At the r2SCAN+rVV10 level, hexagonal Ba4Ir2CuZn (space group P-6m2) shows an electrons per atom (filled shells, Zn 3d) of 10 and a band centre from the Fermi level (filled shells, Zn 3d) of -7.37 eV.